Calculated properties

[r2SCAN+U] BiFeO4 (I41md): sizes of spin moments (with spin-orbit coupling, Fe) = 3.99 μB
[r²SCAN] Ba2BiIr3O12 (C2/m): sizes of spin moments (with spin-orbit coupling, Ir) = 0.54 μB